DFT results

Formula	System	Method	Remark	Quadrupole coupling C_Q of ²H [MHz]	Field-gradient asymmetry η
a-InGaZnO4 (low density, 5.24 g/cc)	H atom (neighbours Ga at 1.57 Å (which has 3 O); nearest O at 2.76 and 2.80 Å) at an O vacancy holding one H (charge +1; as H on metal; the missing O was bonded to 2 Ga and 1 Zn; nearest metals Ga at 1.9 Å, Zn at 2.7 Å, Ga at 3.1 Å, Zn at 3.2 Å and Ga at 3.3 Å)	r²SCAN	such values missed their lab check, which had only other elements; a learned potential made the glass	0.074	0.03